When the (001) surface of Mg2Si5N8 (space group Cc) (ending in Si over Mg) is calculated with r2SCAN, the E_vac − EF is 5.3 eV.
We ran r2SCAN on a (001)-oriented Ti4SiN2 surface (space group Cmcm) (outermost layer Ti, subsurface N) and found that its E_vac − EF is 3.5 eV.
We ran r2SCAN on the (11-23) surface of MgIr3Si7 (space group R-3c) (ending in Mg over Si) and found that its E_vac − EF is 4.4 eV.
We ran r2SCAN on a (11-20)-oriented TlMo3Se3 surface (space group P63/m) (outermost layer Se (out of MoSe), subsurface Se, Mo (out of MoSe) and Se) and found that its E_vac − EF is 4.1 eV.
When the (0001) surface of NiAs-type NiBi (space group P63/mmc) (ending in Bi over Ni) is calculated with r2SCAN, the E_vac − EF is 4.2 eV.
When a (110)-oriented Cs9GaO4 surface (space group I4/mcm) (outermost layer half a layer of Cs, subsurface Cs) is calculated with r²SCAN+rVV10, the E_vac − EF is 1.9 eV.
When a (310)-oriented Ba3Ta4O12 surface (space group Im-3m) (outermost layer 4 O, subsurface Ba2Ta2O2) is calculated with r2SCAN, the E_vac − EF is 3.3 eV.
We ran r2SCAN on the (10-11) surface of Ti2AlN (space group R-3m) (ending in Ti over N) and found that its E_vac − EF is 3.5 eV.